Compound; Case; Method; Remark; Vacuum level at the polarization's positive face minus that at its negative face [eV]
vacuum-separated ZrO2 (101) slab containing 8 cation planes and constructed from the non-centrosymmetric orthorhombic structure (space group Pca2_1); c as the polar axis, unpassivated; r2SCAN on r2SCAN+rVV10 geometries; "not checked against measurements; it may have no barrier to the lower form; only metastable"; -1.67